Computed values

bismuth tin sulfide Bi2SnS4 in R-3m by HSE → computed min. direct gap 1.18 eV
bismuth manganese sulfide Bi4MnS7 in P-3m1 by HSE → computed min. direct gap 1.39 eV